When ZrNb3N4 [R-3m] (at 4 GPa) is calculated with PBE (remark: doubtful), the density of states within about 0.2 eV of the Fermi level is 0.453 states/eV per atom.
We ran PBE on WMoN₂ [#164] (+1.5% shear strain between [0001] and [1-100]) and found that its density of states within about 0.2 eV of the Fermi level is 0.450 states/eV per atom, its mean Fermi velocity is 7.179 10⁵ m/s, its energy relative to the unstrained cell is 1.923 meV/atom and its shear stress is 4.057 GPa.
We ran PBE on Zr2CN [R-3m] and found that its density of states within about 0.2 eV of the Fermi level is 0.259 states/eV per atom and its mean Fermi velocity is 8.002 10⁵ m/s.
When TaNbN₂ [#156] is calculated with PBEsol, the density of states within about 0.2 eV of the Fermi level is 0.249 states/eV per atom and the mean Fermi velocity is 3.316 10⁵ m/s.
We ran r2SCAN on CaF2-type CoSi₂ (+2% uniaxial strain along [111]) and found that its density of states within about 0.2 eV of the Fermi level is 0.338 states/eV per atom and its mean Fermi velocity is 7.613 10⁵ m/s.
We ran PBEsol on Ru3Ir [Imm2] (+1.6% biaxial strain in the (100) plane, other dimensions held) and found that its density of states within about 0.2 eV of the Fermi level is 0.835 states/eV per atom, its mean Fermi velocity is 5.780 10⁵ m/s, its energy relative to the unstrained cell is 18.00 meV/atom and its mean in-plane stress, positive in tension is 12.92 GPa.
When IrCoGe [#194] (at 12 GPa) is calculated with optB88-vdW, the density of states within about 0.2 eV of the Fermi level is 0.654 states/eV per atom.
We ran PBEsol on IrV₂RuO₆ [#146] and found that its density of states within about 0.2 eV of the Fermi level is 0.559 states/eV per atom, its spin polarisation near the Fermi level is 99.98 % and its largest spin moment on one atom is 1.191 μB.
When ZrNi₃ [#221] (on the lattice of TiNi3) is calculated with PBEsol (remark: doubtful: the average over energy may be far from the value at the Fermi level itself, and can even change the other way), the density of states within about 0.2 eV of the Fermi level is 0.576 states/eV per atom and the mean Fermi velocity is 1.673 10⁵ m/s.
When a freestanding sheet of NbWS₄ (on the lattice of NbWSe4) is calculated with PBE, the density of states within about 0.2 eV of the Fermi level is 0.382 states/eV per atom.
We ran PBEsol on NaWO₂ [#166] and found that its density of states within about 0.2 eV of the Fermi level is 0.213 states/eV per atom and its mean Fermi velocity is 7.109 10⁵ m/s.
We ran RPBE on Nb₂Ru₃ [#166] (on the lattice of Mo2Ru3) and found that its density of states within about 0.2 eV of the Fermi level is 1.076 states/eV per atom.
When InLiO [#123] (+3% biaxial strain in the (110) plane) is calculated with rSCAN, the density of states within about 0.2 eV of the Fermi level is 0.134 states/eV per atom and the mean in-plane stress, positive in tension is 4.049 GPa.
We ran BLYP on NiAl4 [R-3m] and found that its density of states within about 0.2 eV of the Fermi level is 0.401 states/eV per atom.
We ran LDA on Sn₃Si₅ [#160] (+2.4% biaxial strain in the (0001) plane) and found that its density of states within about 0.2 eV of the Fermi level is 0.037 states/eV per atom and its mean in-plane stress, positive in tension is 3.442 GPa.
When VSi₃C₄ [#156] (on the lattice of NbSi3C4) is calculated with vdW-DF2, the density of states within about 0.2 eV of the Fermi level is 0.207 states/eV per atom, the spin polarisation near the Fermi level is 20.61 % and the largest spin moment on one atom is 0.846 μB.